First-principles data

YVO4 (I41/amd, no. 141), temperature: 300 by Boltzmann equation in PET-OMat (on a structure that the potential relaxed and DFT didn't) → orientationally averaged κph at T = 300 K from the BTE with MLIP force constants 7.00 W m-1 K-1, lattice thermal conductivity along the most conductive direction at 300 K from the Boltzmann transport equation with a machine-learned potential 9.50 W m-1 K-1, min. principal κL (300 K, BTE, MLIP) 5.70 W m-1 K-1, anisotropy factor κ_lat(max)/κ_lat(min) at T = 300 K from the BTE with MLIP force constants 1.65, κL,avg (300 K, isotopically pure, BTE, MLIP) 7.00 W m-1 K-1, mean ratio of phonon linewidth to phonon frequency at 300 K from the Boltzmann equation with MLIP force constants 2.2 %; vs experiment: thermal conductivity 9.6 W/(m K) (zircon, single crystal, along a, 300 K, undoped)
Ti2GeO6 (C2/m, no. 12), temperature: 300 by Boltzmann equation in PET-MAD (on a structure that the potential relaxed and DFT didn't) → orientationally averaged κph at T = 300 K from the BTE with MLIP force constants 10.00 W m-1 K-1, lattice thermal conductivity along the most conductive direction at 300 K from the Boltzmann transport equation with a machine-learned potential 14.50 W m-1 K-1, min. principal κL (300 K, BTE, MLIP) 7.00 W m-1 K-1, anisotropy factor κ_lat(max)/κ_lat(min) at T = 300 K from the BTE with MLIP force constants 2.07, κL,avg (300 K, isotopically pure, BTE, MLIP) 10.10 W m-1 K-1, mean ratio of phonon linewidth to phonon frequency at 300 K from the Boltzmann equation with MLIP force constants 3.0 %
ScNiP (F-43m, no. 216), temperature: 300 by Boltzmann equation in PET-MAD, on a structure that the potential relaxed and DFT didn't → orientationally averaged κph at T = 300 K from the BTE with MLIP force constants 8.23 W m-1 K-1, lattice thermal conductivity along the most conductive direction at 300 K from the Boltzmann transport equation with a machine-learned potential 8.23 W m-1 K-1, min. principal κL (300 K, BTE, MLIP) 8.23 W m-1 K-1, anisotropy factor κ_lat(max)/κ_lat(min) at T = 300 K from the BTE with MLIP force constants 1.00, κL,avg (300 K, isotopically pure, BTE, MLIP) 8.32 W m-1 K-1, mean ratio of phonon linewidth to phonon frequency at 300 K from the Boltzmann equation with MLIP force constants 1.3 %
SrZnPt2O6 (C2/m, no. 12), temperature: 300 by Boltzmann equation in PET-MAD, on a structure that the potential relaxed and DFT didn't → orientationally averaged κph at T = 300 K from the BTE with MLIP force constants 8.01 W m-1 K-1, lattice thermal conductivity along the most conductive direction at 300 K from the Boltzmann transport equation with a machine-learned potential 10.18 W m-1 K-1, min. principal κL (300 K, BTE, MLIP) 3.80 W m-1 K-1, anisotropy factor κ_lat(max)/κ_lat(min) at T = 300 K from the BTE with MLIP force constants 2.68, κL,avg (300 K, isotopically pure, BTE, MLIP) 8.11 W m-1 K-1, mean ratio of phonon linewidth to phonon frequency at 300 K from the Boltzmann equation with MLIP force constants 1.6 %
ScOCl (Pmmn, no. 59), temperature: 300 by Boltzmann equation in PET-OMAD, on a structure that the potential relaxed and DFT didn't → orientationally averaged κph at T = 300 K from the BTE with MLIP force constants 7.14 W m-1 K-1, lattice thermal conductivity along the most conductive direction at 300 K from the Boltzmann transport equation with a machine-learned potential 12.99 W m-1 K-1, κL,avg (300 K, isotopically pure, BTE, MLIP) 7.24 W m-1 K-1, mean ratio of phonon linewidth to phonon frequency at 300 K from the Boltzmann equation with MLIP force constants 3.7 %, coherence fraction κC/κL at 300 K (MLIP, BTE) 2 %, τ_4ph⁻¹/τ_tot⁻¹ for heat-carrying phonons at T = 300 K (machine-learned potential, Boltzmann equation) 15 %
CsBi5Te8 (C2/m, no. 12), temperature: 300 by Boltzmann equation in PET-MAD, on a structure that the potential relaxed and DFT didn't → orientationally averaged κph at T = 300 K from the BTE with MLIP force constants 0.38 W m-1 K-1, lattice thermal conductivity along the most conductive direction at 300 K from the Boltzmann transport equation with a machine-learned potential 0.57 W m-1 K-1, min. principal κL (300 K, BTE, MLIP) 0.24 W m-1 K-1, anisotropy factor κ_lat(max)/κ_lat(min) at T = 300 K from the BTE with MLIP force constants 2.42, κL,avg (300 K, isotopically pure, BTE, MLIP) 0.38 W m-1 K-1, mean ratio of phonon linewidth to phonon frequency at 300 K from the Boltzmann equation with MLIP force constants 7.1 %
SrMgGe2O6 (C2/c, no. 15), temperature: 300 by Boltzmann equation in PET-MAD, on a structure that the potential relaxed and DFT didn't → orientationally averaged κph at T = 300 K from the BTE with MLIP force constants 4.05 W m-1 K-1, lattice thermal conductivity along the most conductive direction at 300 K from the Boltzmann transport equation with a machine-learned potential 4.71 W m-1 K-1, min. principal κL (300 K, BTE, MLIP) 3.54 W m-1 K-1, anisotropy factor κ_lat(max)/κ_lat(min) at T = 300 K from the BTE with MLIP force constants 1.33, κL,avg (300 K, isotopically pure, BTE, MLIP) 4.08 W m-1 K-1, mean ratio of phonon linewidth to phonon frequency at 300 K from the Boltzmann equation with MLIP force constants 2.0 %
NaScSn (F-43m, no. 216), temperature: 300, grain: 50 by Boltzmann equation in PET-MAD, on a structure that the potential relaxed and DFT didn't → orientationally averaged κph at T = 300 K from the BTE with MLIP force constants 6.93 W m-1 K-1, lattice thermal conductivity along the most conductive direction at 300 K from the Boltzmann transport equation with a machine-learned potential 6.93 W m-1 K-1, min. principal κL (300 K, BTE, MLIP) 6.93 W m-1 K-1, anisotropy factor κ_lat(max)/κ_lat(min) at T = 300 K from the BTE with MLIP force constants 1.00, κL,avg (300 K, isotopically pure, BTE, MLIP) 7.02 W m-1 K-1, mean ratio of phonon linewidth to phonon frequency at 300 K from the Boltzmann equation with MLIP force constants 1.2 %